Computed values

formula & system & method & remark & result \\
\hline
H-terminated Si(100)-(2×1) (one H per dimer atom) & Hf atom (in C3H9HfO3; bonded to 3 O, and to Si of the surface) of the adsorbed product of the step Si-H* + Hf(OMe)4 → Si-Hf(OMe)3* + MeOH, coverage 0.85 per nm² & r²SCAN ΔSCF on r²SCAN+rVV10 geometries & not checked against measurements; the product may have lower forms; less sure for a transition metal in a compound & initial-state part of the Hf 4f7/2 shift (relative to Hf bonded to 4 O in gaseous Hf(OMe)4) 1.14 eV \\
amorphous Si3N4 with 4.3 NH2 and 4.3 NH per nm² & Hf atom (bonded to 4 I, and to 2 N of the surface) of intact adsorbed HfI4, coverage 0.86 per nm² & r²SCAN ΔSCF on r²SCAN+rVV10 geometries & not checked against measurements; one small patch, and a learned potential made the glass; the surface is metastable, as it has a lower form; at best metastable, as a reacted form is lower; less sure for a transition metal in a compound & Hf 4f7/2 binding-energy shift excluding final-state relaxation, relative to Hf coordinated to 4 I in gaseous HfI$_4$ -1.42 eV \\